First-principles data

r2SCAN gives PdAu (Pm-3m) a modulus of rigidity (G) of 33.3 GPa, a modulus of elasticity of 93.6 GPa, a Poisson's ratio of 0.41, a density ρ of 15.5 g cm⁻³, a bulk modulus B of 166 GPa and a universal elastic anisotropy index of 16. r2SCAN+rVV10 predicts that orthorhombic La3SbTe2 (Immm) has an unscreened intraband plasma energy of 4.29 eV, a smallest principal value of unscreened ħω_p of 4.19 eV, a lowest volume plasmon energy Ep of 10.60 eV, an opaque-surface solar absorptance α_sol of 60 %, a fraction of daylight transmitted by a 10-nm-thick film of 60 % and a bandwidth of hyperbolic dispersion of 0.00 eV. r2SCAN+U gives K2MnCl4F2 (C2/m) a net magnetization of 0.00 μB per atom. r2SCAN predicts that tetragonal FePt6Al (P4/mmm) has a calculated E_gap of 0.00 eV. r2SCAN gives Heusler Zr2TiAl a N(EF) of 0.76 per eV per atom. r2SCAN+U+rVV10 shifted to the HSE06 gap gives CsAgNiCl6 (P312) a calculated E_onset − Eg of 0.20 eV, a threshold energy for direct absorption of 10 per micrometer of 1.92 eV, a direct-transition absorption coefficient α(589 nm) of 23 per μm and an ideal solar cell efficiency for a 0.5 μm thick absorber with direct absorption only of 22.7 %. r2SCAN+rVV10 gives tetragonal Ag6TaNbTe8 (P-4m2) a rate of change of the band gap with pressure of -20.4 meV/GPa, a calculated bandgap volume deformation potential αV of 0.46 eV and a bulk modulus B of 22.8 GPa. r2SCAN+rVV10 gives monoclinic Tl3CuTe2Se6 (C2/m) an average Bader charge of Tl of 0.51 e, an average Bader charge of Cu of 0.53 e, an average Bader charge of Te of 0.82 e and an average Bader charge of Se of -0.62 e.